Within PBEsol, monoclinic Y₃In₂Al₃N₈ in Cm (-0.8% biaxial strain in the (001) plane) (remark: doubtful) is found to have a hole mass (harmonic mean over directions) of 0.749 m_e.